the (100) tetragonal Ta5GaSn2 surface (I4/mcm, no. 140) was studied in DFT-r2SCAN, where its E_surf equals 2.1 J/m².
Within DFT-r2SCAN, monoclinic TlAg2Ga3Al4Se12 (P2_1, no. 4) is found to have a V/N of 26 Å3/atom.
Within DFT-r2SCAN, BaWSiN4 (P63) (temperature: 300) is found to have a κ_lat along the highest-conductivity axis (T = 300 K, r²SCAN) of 2.90 W/m·K, an average LTC at 300 K excluding isotope scattering, from r2SCAN Boltzmann transport calculations of 1.76 W/m·K, a four-phonon contribution to the total scattering rate of heat-carrying phonons at 300 K (BTE, r2SCAN) of 22.7 %, a phonon mean free path at which the normalized cumulative κL reaches 0.5 (BTE with r2SCAN, T = 300 K) of 2.0 nm, a lattice thermal conductivity along the a axis at 300 K from the Boltzmann transport equation with r2SCAN of 1.18 W/m·K and a b-axis lattice thermal conductivity at 300 K from the Boltzmann transport equation with r2SCAN of 1.18 W/m·K.
Within r2SCAN+rVV10, the (120) triclinic RbSbTeSe surface (P1, no. 1) is found to have an E_surf of 0.2 J/m².